1. amorphous Si3N4 with 4.3 NH2 and 4.3 NH per nm², reaction N-H* + HfCl4 → N-HfCl3* + HCl at a full inhibitor layer of benzoic acid (bound by PhCOOH + NH2* → C7H5O2* + NH3; 4.3 per nm²), 1.16 nm² cell: optB88-vdW//r2SCAN+rVV10 (remark: not checked against measurements; from a constrained structure, not a true saddle; its edge-sharing tetrahedra may be unusually reactive; one patch of a glass that a learned potential made; the slab has a lower form) transition-state energy referenced to the reactants at infinite separation 2.80 eV, activation energy from the adsorbed state 3.34 eV, ΔETS = ETS(with inhibitor) − ETS(without inhibitor), best site on each surface 4.02 eV
2. amorphous Al2O3 with 7.2×10¹⁴ OH/cm², reaction O-[C2H5]* + MoO2Cl2 → O-MoO2Cl* + [C2H5]Cl at a full inhibitor layer of iodoethane (bound by EtI + H* → C2H5* + HI; 4.5 per nm²), 1.11 nm² supercell: ωB97M-V//r2SCAN+rVV10 (remark: not checked against measurements; from a constrained structure, not a true saddle; one patch of a glass that a learned potential made; the slab has a lower form) transition-state energy referenced to the reactants at infinite separation 0.83 eV, activation energy from the adsorbed state 1.90 eV
3. bare Ru(0001), reaction RuO4 → RuO3* + O* at a full inhibitor layer of bis(dimethylamino)dimethylsilane (bound by SiMe2(NMe2)2 → SiC6H17N2* + ½ H2; 1.9 per nm²), 1.57 nm² cell: rev-vdW-DF2//r2SCAN+rVV10 (remark: not checked against measurements; from a constrained structure, not a true saddle; the inhibitors move aside, over an unknown barrier) transition-state energy referenced to the reactants at infinite separation -3.61 eV, ΔETS = ETS(with inhibitor) − ETS(without inhibitor), best site on each surface 0.93 eV
4. methylated amorphous SiO2 (a model of SiOCH), with 2.8 Si-CH3 and 1.4 OH per nm², reaction O-[C6H15Si]* + Ru(EtCp)2 → O-Ru(EtCp)* + [C6H15Si]EtCp (Ru(EtCp)2 = bis(ethylcyclopentadienyl)ruthenium) at a full inhibitor layer of (tert-butyl)(dimethylamino)dimethylsilane (bound by SiMe2(tBu)(NMe2) + H* → SiC6H15* + C2H7N; 0.7 per nm²), 1.45 nm² cell: r2SCAN+rVV10 (remark: not checked against measurements; a structure isn't fully relaxed; from a constrained structure, not a true saddle; one patch of a glass that a learned potential made; the slab may have a lower form) transition-state energy referenced to the reactants at infinite separation 2.63 eV, activation energy from the adsorbed state 3.44 eV
5. bridged organosilica glass (SiCOH) with 25% CH2 and 75% O bridges (simulated as Si32C16O48H32), reaction Si-O + HF → Si-F + H-O of one molecule with one Si-O bond, at a typical Si–O–Si linkage of 128°, breaking bond 1.63 Å, target Si bonded to 4 O, leaving O to 2 Si: r2SCAN on r2SCAN+rVV10 geometries (remark: barely checked against measurements; the glass is a bond-switching model; probably about 0.2 eV too low, to judge by coupled cluster on molecules) transition-state energy relative to the gas-phase molecule and pristine glass 1.21 eV, Ea (from the molecule's lowest state next to the bond) 1.53 eV
6. clean (110) facet of W, reaction Hf(OtBu)4 → C16H35HfO4* + H* (by C-H scission; Hf(OtBu)4 = tetrakis(tert-butoxo)hafnium) at a full inhibitor layer of butylphosphonic acid (bound by BuPO3H2 → PC4H10O3* + ½ H2; 5.4 per nm²), less one molecule per cell,, 1.48 nm² supercell: optB88-vdW//r2SCAN+rVV10 (remark: not checked against measurements; from a constrained structure, not a true saddle; the reference layer relaxed to a lower form) transition-state energy referenced to the reactants at infinite separation 3.80 eV, activation energy from the adsorbed state 4.94 eV, ΔETS = ETS(with inhibitor) − ETS(without inhibitor), best site on each surface 6.15 eV
7. bare TiN(100), reaction [C2H5O]* + Ru(tmm)(CO)3 → [C2H5O]Ru(tmm)(CO)2* + CO (Ru(tmm)(CO)3 = tricarbonyl(trimethylenemethane)ruthenium) at a full inhibitor layer of ethanol (bound by EtOH → C2H5O* + ½ H2; 6.7 per nm²), less one molecule per cell,, 1.78 nm² cell: optB88-vdW//r2SCAN+rVV10 (remark: not checked against measurements; from a constrained structure, not a true saddle) transition-state energy referenced to the reactants at infinite separation 3.15 eV, activation energy from the adsorbed state 3.90 eV
8. clean (110) facet of Mo, reaction Si(OH)(OtBu)3 → C12H27O4Si* + H* (by O-H scission; Si(OH)(OtBu)3 = tris(tert-butoxy)(hydroxy)silane), 1.12 nm² supercell: rev-vdW-DF2//r2SCAN+rVV10 (remark: r2SCAN+rVV10 missed its lab check on barriers; crowded by its periodic images) transition-state energy referenced to the reactants at infinite separation -1.29 eV
9. Cu2O(100) with 5.6 bridging OH per nm² (a model of copper's native oxide), reaction [C4H9S]* + HfCl4 → Cl* + [C4H9S]HfCl3 at a full inhibitor layer of butanethiol (bound by BuSH + OH* → C4H9S* + H2O; 5.6 per nm²), 1.43 nm² cell: r2SCAN+rVV10 (remark: not checked against measurements; from a constrained structure, not a true saddle) transition-state energy referenced to the reactants at infinite separation 3.16 eV, activation energy from the adsorbed state 3.50 eV
10. amorphous HfO2 with 6.7 F per nm², reaction aniline → NHPh* + H* (by N-H scission), 1.19 nm² cell: HSE06-D3(BJ)//r2SCAN+rVV10 (remark: r2SCAN+rVV10 missed its lab check on barriers; one patch of a glass that a learned potential made; the slab has a lower form) transition-state energy referenced to the reactants at infinite separation -0.32 eV